Computed values

- Au1 Pt6 Rh1 (space group P4/mmm, No. 123), neutral Pt-on-Au antisite (Pt(Au)), 32-atom cell: r2SCAN mean outward NN displacement Δr around the defect -0.018 Å, greatest distance moved by any host atom 0.030 Å
- Rh1 Sc2 Zn1 (space group Fm-3m, No. 225), neutral Sc-on-Zn antisite (Sc(Zn)), 32-atom cell: r2SCAN mean outward NN displacement Δr around the defect 0.091 Å, greatest distance moved by any host atom 0.091 Å
- Cr2 Mn1 V1 (space group F-43m, No. 216), neutral Mn monovacancy (v(Mn)), 32-atom cell: r2SCAN (remark: doubtful) mean outward NN displacement Δr around the defect -0.014 Å, greatest distance moved by any host atom 0.040 Å
- GaAl5N4P2 (space group P3m1), neutral Al vacancy (site 1 of 5), 36-atom cell: r2SCAN mean outward NN displacement Δr around the defect 0.503 Å, greatest distance moved by any host atom 0.509 Å
- Mg3CdF8 (space group Cmmm), neutral Mg vacancy (site 2 of 2), 24-atom cell: PBEsol mean outward NN displacement Δr around the defect 0.125 Å, greatest distance moved by any host atom 0.233 Å
- MgAu6 (space group P4/mmm), neutral Mg vacancy, 28-atom cell: r2SCAN mean outward NN displacement Δr around the defect -0.032 Å, greatest distance moved by any host atom 0.079 Å
- Mo1 Se3 Te1 W1 (space group P-6m2, No. 187), neutral Se-on-W antisite (Se(W)), 48-atom cell: r²SCAN+rVV10 mean outward NN displacement Δr around the defect 0.094 Å, greatest distance moved by any host atom 0.156 Å
- MnPt3O6 (space group Cmmm), neutral O vacancy (4-fold site), 30-atom cell: r2SCAN (remark: not the ground state) mean outward NN displacement Δr around the defect -0.056 Å, greatest distance moved by any host atom 0.290 Å